First-principles data

formula  symmetry  method  result  lab value
NiRuP6  C2/m  r²SCAN+rVV10  mass per unit volume 4.66 g/cc; signed distance to the hull of all other phases (positive above) 36 meV/atom; E$_{coh}$ per atom 4.58 eV per atom; total DOS at the Fermi energy 0.07 per eV per atom  -
monoclinic CaZn$_{2}$Te$_{3}$  Cc  r²SCAN+rVV10  mass per unit volume 4.72 g/cc; signed distance to the hull of all other phases (positive above) 165 meV/atom; E$_{coh}$ per atom 3.02 eV per atom  -
hexagonal Pm$_{3}$Tm  P6$_{3}$/mmc  r2SCAN  mass per unit volume 7.31 g/cc; total DOS at the Fermi energy 1.22 per eV per atom  -
trigonal Mg$_{2}$Ga$_{2}$Se$_{2}$S$_{3}$  P-3m1  r2SCAN  mass per unit volume 3.72 g/cc; signed distance to the hull of all other phases (positive above) 2 meV/atom; E$_{coh}$ per atom 3.74 eV per atom  -
orthorhombic TiMoN$_{2}$  Pmmn  HSE06  mass per unit volume 7.54 g/cc; signed distance to the hull of all other phases (positive above) 26 meV/atom  -
monoclinic ordered Cd$_{0.5}$Zn$_{0.5}$Te$_{0.75}$S$_{0.25}$  C2  r²SCAN+rVV10  mass per unit volume 5.59 g/cc; signed distance to the hull of all other phases (positive above) 47 meV/atom; E$_{coh}$ per atom 2.66 eV per atom  -
triclinic Ca$_{3}$Al$_{3}$N$_{5}$  P-1  r2SCAN  mass per unit volume 3.10 g/cc; signed distance to the hull of all other phases (positive above) -6 meV/atom; E$_{coh}$ per atom 5.12 eV per atom  -
orthorhombic MgPd$_{2}$  Pnma  r²SCAN+rVV10  mass per unit volume 8.70 g/cc; signed distance to the hull of all other phases (positive above) -11 meV/atom; E$_{coh}$ per atom 4.14 eV per atom; total DOS at the Fermi energy 0.20 per eV per atom  -
trigonal Zr$_{2}$SnO$_{6}$  P-31m  r2SCAN  mass per unit volume 5.94 g/cc; signed distance to the hull of all other phases (positive above) 183 meV/atom; E$_{coh}$ per atom 6.46 eV per atom  -
monoclinic sodium chromium pyrophosphate  C2  r²SCAN+U  mass per unit volume 3.48 g/cc; signed distance to the hull of all other phases (positive above) 28 meV/atom  -
orthorhombic MgSn$_{2}$O$_{3}$  Cmcm  r2SCAN  mass per unit volume 5.20 g/cc; signed distance to the hull of all other phases (positive above) 122 meV/atom; E$_{coh}$ per atom 4.60 eV per atom  -
Mg2HgO3  P-3m1  r2SCAN  mass per unit volume 7.55 g/cc; signed distance to the hull of all other phases (positive above) 138 meV/atom; E$_{coh}$ per atom 4.05 eV per atom  -
orthorhombic NbV$_{3}$O$_{8}$  Amm2  r²SCAN+U  mass per unit volume 4.92 g/cc; signed distance to the hull of all other phases (positive above) 7 meV/atom  -
yavapaiite-type BaHf(PO$_{4}$)$_{2}$  -  r2SCAN  mass per unit volume 4.70 g/cc; signed distance to the hull of all other phases (positive above) -15 meV/atom; E$_{coh}$ per atom 6.26 eV per atom  -
tetragonal AgCuAl$_{2}$Se$_{4}$  I-4  r2SCAN  mass per unit volume 4.87 g/cc; signed distance to the hull of all other phases (positive above) 11 meV/atom; E$_{coh}$ per atom 3.74 eV per atom  -
rhombohedral Fe$_{3}$O$_{2}$(O$_{2}$)$_{3}$  R-3m  r²SCAN+U  mass per unit volume 4.12 g/cc; signed distance to the hull of all other phases (positive above) 257 meV/atom; total DOS at the Fermi energy 0.06 per eV per atom  -
ScAlCO  P63mc  rev-vdW-DF2  mass per unit volume 3.57 g/cc  -
tetragonal Ti$_{2}$VMo$_{2}$  I4mm  r2SCAN  mass per unit volume 7.24 g/cc; E$_{coh}$ per atom 5.10 eV per atom; total DOS at the Fermi energy 1.186 per eV per atom  -
jimboite (manganese orthoborate)  -  r²SCAN+U  mass per unit volume 4.07 g/cc; signed distance to the hull of all other phases (positive above) -12 meV/atom  density 3.98 g/cm³ (jimboite, measured specific gravity)
Fe3CrV4O16  P2/m  r²SCAN+U  mass per unit volume 3.97 g/cc; signed distance to the hull of all other phases (positive above) 4 meV/atom  -
orthorhombic CaCu$_{3}$Ga$_{2}$  Cmmm  r2SCAN  mass per unit volume 6.48 g/cc; signed distance to the hull of all other phases (positive above) 7 meV/atom; E$_{coh}$ per atom 3.53 eV per atom; total DOS at the Fermi energy 0.38 per eV per atom  -
monoclinic titanium triselenide  P2$_{1}$/m  r²SCAN+rVV10  mass per unit volume 5.42 g/cc; signed distance to the hull of all other phases (positive above) 13 meV/atom; E$_{coh}$ per atom 4.21 eV per atom  -
tetragonal TaPd$_{9}$Sn$_{2}$  P4/mmm  r2SCAN  mass per unit volume 12.09 g/cc; signed distance to the hull of all other phases (positive above) 3 meV/atom; E$_{coh}$ per atom 4.78 eV per atom; total DOS at the Fermi energy 0.26 per eV per atom  -
chalcopyrite magnesium germanium arsenide  -  r2SCAN  mass per unit volume 4.16 g/cc; signed distance to the hull of all other phases (positive above) 7 meV/atom; E$_{coh}$ per atom 3.19 eV per atom  -
Heusler Au$_{2}$ZrIn  -  r2SCAN  mass per unit volume 12.84 g/cc; E$_{coh}$ per atom 4.26 eV per atom; total DOS at the Fermi energy 0.31 per eV per atom  -
pyrochlore Lu$_{2}$V$_{2}$O$_{7}$  -  r2SCAN  mass per unit volume 7.72 g/cc; signed distance to the hull of all other phases (positive above) 45 meV/atom; E$_{coh}$ per atom 6.66 eV per atom  -
stannite-type Cu$_{2}$ZnSiTe$_{4}$  -  r2SCAN  mass per unit volume 5.71 g/cc; signed distance to the hull of all other phases (positive above) 12 meV/atom; E$_{coh}$ per atom 3.10 eV per atom  density 5.77 g/cm³ (stannite, 300 K, X-ray)
tetragonal Ti$_{3}$GeO$_{8}$  I-42m  r2SCAN  mass per unit volume 4.97 g/cc; signed distance to the hull of all other phases (positive above) 110 meV/atom; E$_{coh}$ per atom 6.23 eV per atom  -
tetragonal Ag$_{2}$GaBSe$_{4}$  I-4  r²SCAN+rVV10  mass per unit volume 5.88 g/cc; signed distance to the hull of all other phases (positive above) 24 meV/atom; E$_{coh}$ per atom 3.63 eV per atom  -
monoclinic V$_{12}$O$_{29}$  C2/m  r²SCAN+U  mass per unit volume 3.58 g/cc; signed distance to the hull of all other phases (positive above) 31 meV/atom; total DOS at the Fermi energy 0.08 per eV per atom  -
monoclinic Sr$_{3}$Ga$_{2}$P$_{4}$  C2/c  r2SCAN  mass per unit volume 3.89 g/cc; signed distance to the hull of all other phases (positive above) -14 meV/atom; E$_{coh}$ per atom 3.79 eV per atom  density 3.931 g/cm³ (monoclinic, single crystal, 200 K, X-ray density)
tetragonal silver orthosilicate  P4$_{2}$/n  PBEsol  mass per unit volume 6.84 g/cc; signed distance to the hull of all other phases (positive above) 31 meV/atom  -